DFT results

clean Mo(110) against amorphous SiO2 bearing 4.1 F/nm², initial uptake of MoOCl4 with no inhibitor, precursor at 10 Pa | transition-state theory on rev-vdW-DF2//r2SCAN+rVV10 (no better than guessing on published processes) (remark: this method missed its lab check on sticking probabilities; first steps on ideal surfaces, not a film's selectivity; one patch of a glass that a learned potential made; the limits are for a further step that takes 1 s or no time; the slab has a lower form; this approach missed its lab check on selectivity; uptake on Mo(110) may be too high; uptake on fluorinated SiO2 is rough) | lower limit of log10 of the uptake rate on molybdenum (110) over that on fluorinated SiO2 at 250 °C 11.9 | lower limit of log10 of the uptake rate on molybdenum (110) over that on fluorinated SiO2 at 400 °C 10.3 | lower limit of log10 of the uptake rate on molybdenum (110) over that on fluorinated SiO2 at 550 °C 9.2 | upper estimate of the decadic logarithm of the uptake-rate ratio of Mo(110) to fluorinated SiO2 at 250 °C 15.0 | upper estimate of the decadic logarithm of the uptake-rate ratio of Mo(110) to fluorinated SiO2 at 400 °C 15.6 | upper estimate of the decadic logarithm of the uptake-rate ratio of Mo(110) to fluorinated SiO2 at 550 °C 16.0